DFT results

cubic VMn [Pm-3m] | r2SCAN | bulk modulus K 89 GPa